DFT results

Compound, Space group, Case, Theory, Remark, Result
InGaZnO4 quenched into the amorphous state at 3 K ps⁻¹, -, "O atom (bonded to 3 In and 1 Ga; 3.86 Å from the defect) at an O vacancy (charge 0; the missing O was bonded to 2 In, 1 Ga and 1 Zn; nearest metals Zn at 1.5 Å, In at 1.9 Å, Ga at 2.1 Å, In at 3.0 Å and Ga at 3.6 Å)", HSE06 on r2SCAN geometries, such values missed their lab check; a learned potential made the glass; includes a lasting rearrangement of the glass, nuclear quadrupole coupling constant C_Q of ¹⁷O -2.59 MHz
"F/SiO2(0001) (α-quartz, F coverage 9.7 nm⁻²)", -, "etch step (*O)SiF3 + HF(g) → *OH + SiF4(g) (HF breaking the last Si-O back bond; once the site has reacted with 1 HF), lateral cell size: 1.44 nm²", transition-state theory on HSE06-D3(BJ)//r2SCAN+rVV10, r2SCAN+rVV10 missed its lab check on barriers, decadic logarithm of the barrier-crossing frequency per vacant site in s⁻¹ from the gas at 1 Torr and 25 °C -14.1; decadic logarithm of the barrier-crossing frequency per vacant site in s⁻¹ from the gas at 1 Torr and 250 °C -7.2; decadic logarithm of the barrier-crossing frequency per vacant site in s⁻¹ from the gas at 1 Torr and 600 °C -3.5; common logarithm of the rate coefficient in s⁻¹ for crossing the barrier from the adsorbed state at 25 °C -8.2; common logarithm of the rate coefficient in s⁻¹ for crossing the barrier from the adsorbed state at 250 °C -0.1
otherwise H-covered Si(001)-2×1, -, "reaction Si2H5* → SiH* + SiH4(g) (elimination from an adsorbed fragment; the group's SiH3 leaves with one of its own H atoms) at the two atoms of one dimer (Si-Si2H5 and Si-H), 2.36 nm² cell", transition-state theory on RPBE//r2SCAN+rVV10, not checked against measurements; the products lie above the transition state, log10(k/s⁻¹) at 400 °C -1.0; log10(k/s⁻¹) at 600 °C 2.3; log10(k/s⁻¹) at 800 °C 4.4; log10(k/s⁻¹) at 1000 °C 5.8
the gas-phase reaction Ba(MeCp)2 → Ba(MeCp) + MeCp, -, -, PBE0-D3(BJ), not checked against measurements, bond dissociation energy at 298 K (as an enthalpy) 349.8 kJ/mol; entropy change of the reaction at 298 K and 1 bar 187 J/(mol K)
"three-reactant thermal ALD of ruthenium on the Ru(0001) facet, with a Ru(PF3)5 dose, then an O2 dose, then a NH3 dose", -, "doses: 10 Pa for 2 s then 100 Pa for 10 s then 100 Pa for 10 s, with 5 s purges", a mean-field microkinetic model on r2SCAN+rVV10//rev-vdW-DF2 (worse than guessing on published processes), this model missed its lab check, "bottom of the ALD process temperature window, scan of 50–400 °C 325 °C; high-temperature end of the ALD window for a scan from 50 to 400 °C 400 °C"
gaseous trisilylamine (SiH3(NSi2H6)), -, "N atom (bonded to 3 Si), one molecule in free space", PBEsol ΔSCF on r2SCAN+rVV10 geometries, -, "N 1s BE (vs. E_vac, one-point calibration to experiment) 404.01 eV; XPS chemical shift of N 1s vs. N bonded to 3 H in NH3(g) -1.51 eV"
initially clean bixbyite In2O3(111) after adsorption of 3.4 HCl/nm², -, in-plane supercell area: 1.78 nm2, HSE06//r2SCAN+rVV10, -, "highest occupied state of the slab relative to the vacuum level -7.77 eV; lowest unoccupied state of the slab, referenced to the vacuum level -5.28 eV"
a shorted capacitor of polar (Pca21) Hf0.5Zr0.5O2 (111) between Ru(0001) electrodes, -, "6 cation planes thick, ordered alloy, hcp Ru strained to fit the film, abrupt single-domain model, polarization counted from cubic fluorite, with 1/2 H added for each outermost cation at its top interface, polarized away from the top interface", PBEsol on r2SCAN+rVV10 geometries, not checked against measurements, electric field across the film thickness (negative when opposing the polarisation) 0.9 MV/cm
Ga-Zn-O in the amorphous phase (Ga:Zn at. ratio 5:1), -, "interstitial H (charge 0; as H on metal; nearest metals Zn at 1.9 Å, Ga at 2.2 Å, Ga at 2.8 Å, Ga at 2.9 Å and Ga at 3.0 Å)", r2SCAN, not checked against measurements; a learned potential made the glass; this form is never the stable one in HSE06, "rms width of the whole ESR spectrum from In, Ga and H hyperfine coupling 21.4 mT; overall ESR hyperfine broadening from In, Ga and H nuclei (standard deviation σ, single dominant nucleus excluded) 4.1 mT; spin participation ratio (as a fraction of a cell of about 170 atoms) 0.024"
Br⁻ production by DEA to gas-phase SiHCl2Br with SiHCl2 as the neutral fragment, -, -, ωB97M-V//ωB97X-D3(BJ), not checked against measurements, minimum energy thermochemically required for the reaction at 0 K 0.73 eV
Nb, Im-3m, "unsupported (110) film with a thickness of 1.17 nm, made, 5-layer slab", PBEsol on rescaled r2SCAN geometries, this method missed its lab check on elements' work functions, Φ 4.62 eV
reaction SnF2Br2⁺(g) → SnF2Br⁺(g) + Br(g), -, -, ωB97M-V//ωB97X-D3(BJ), not checked against measurements, E_diss at 0 K 1.11 eV
Hf_Zr in free-standing monolayer 1T-ZrSe2, -, -, rev-vdW-DF2, not checked against measurements, formation energy when neutral (from hcp Hf and hcp Zr) 0.07 eV
gas-phase dissociative ionization e⁻ + Nb(OEt)3 → Nb(OEt)2⁺ + OEt + 2 e⁻, -, -, r2SCAN-D4//ωB97X-D3(BJ), not checked against measurements; a structure keeps a stray imaginary mode, minimum energy thermochemically required for the reaction at 0 K 10.25 eV
"vacancy-compensated Ca-doped Pca2₁ Hf0.5Zr0.5O2, Ca on 3.12% of cation sites and vacancies on 1.56% of O sites", -, "(111) film, +1% biaxial strain, one Zr16Hf15CaO63 SQS", r2SCAN+rVV10, -, volume per cation site 34.07 Å^3; ⟨δ_polar⟩ of the anions from fluorite sites 0.266 Å; mean biaxial stress (tension positive) 3.6 GPa
am-Ga2O3, -, "H atom (nearest O at 0.978 and 2.61 Å; its O has Ga at 1.89 Å (which has 4 O), Ga at 2.11 Å (5 O)) at interstitial H (charge 0; as a hydroxyl; nearest metals Ga at 2.4 Å, Ga at 2.6 Å, Ga at 2.6 Å, Ga at 3.2 Å and Ga at 3.2 Å)", r2SCAN, a learned potential made the glass; this form is never the stable one in HSE06, integrated s spin density within the atom's PAW sphere -0.002 electrons